Formula & Case & Functional & Remark & Result \\
\hline
NH2-functionalized (101) face of α-cristobalite SiO2 (4.9 groups/nm²) & band of the scissor of CH2 bonded to C and N (mixed with the antisymmetric deformation of CH3 bonded to N; antisymmetric deformation of CH3 bonded to C; 2 modes per cell) at the reacting site after the step N-H* + Hf(NEtMe)4 → N-Hf(NEtMe)3* + HNEtMe, lateral cell size 1.6 nm² & rev-vdW-DF2 & not checked against measurements; one of several forms of this termination; the product may have lower forms & per-cell infrared absorption intensity for light polarized normal to the surface 2.8 km/mol \\
hydroxylated monoclinic HfO2(-111), with 2.3 terminal OH and 2.3 bridging OH per nm² & surface O atom (bonded to 3 Hf, and to Mo of the adsorbate; 1.5 Å below the adsorbate-free surface's top heavy atom) beside the adsorbed product of the step O-H* + MoO2Cl2 → O-MoO2Cl* + HCl, coverage 0.76 per nm² & PBEsol ΔSCF on r2SCAN+rVV10 geometries & its lab check passed, but had no case like this; the product may have lower forms & O 1s BE (vs. E_vac of the adsorbate-free surface, one-point calibration to experiment) 535.33 eV; ΔE_B(O 1s) relative to the substrate line -0.02 eV \\
amorphous In-Ga-Zn oxide (In:Ga:Zn = 3:1:1) & In atom (neighbours O at 2.05, 2.14, 2.19 and 2.30 Å; nearest metal Zn at 3.01 Å; 2.12 Å from the defect) with the most spin in its sphere at an O vacancy (charge +1; the missing O was bonded to 4 In; nearest metals In at 2.1 Å, In at 2.2 Å, In at 2.5 Å, In at 2.6 Å and In at 3.6 Å) & HSE06 on r2SCAN geometries & a learned potential made the glass; the structure isn't a minimum in HSE06; this form is never the stable one in HSE06 & integrated s spin density within the atom's PAW sphere 0.079 electrons; p contribution to the atom's net spin in its projector augmented-wave (PAW) sphere 0.066 electrons; d contribution to the atomic spin moment inside the PAW sphere 0.011 electrons \\
vacancy of Mo in free-standing monolayer MoSSe (Janus 2H) & - & rev-vdW-DF2 & such values missed their lab check & E(-/2-) - E_VBM 1.86 eV; E_CBM - E(-/2-) -0.25 eV; vacuum-aligned ε(-1/-2) -4.00 eV \\